Simulation summary

| Compound | Symmetry | Functional | Result |
|---|---|---|---|
| LaIrNbO6 | P-31c | DFT-r2SCAN | volumetric mass density 6.899 g/cm³; mean distance to the closest neighbouring atom 2.049 Å; cell length a 5.255 Å; lattice constant c 10.47 Å; mean Nb-site bond distance (CN = 6) 1.997 Å |
| VTaS4 | P2/c | DFT-PBEsol | volumetric mass density 5.727 g/cm³; mean distance to the closest neighbouring atom 2.306 Å; cell length a 5.360 Å; lattice parameter b 6.823 Å; lattice constant c 5.711 Å; β (conventional cell) 90.52 degrees |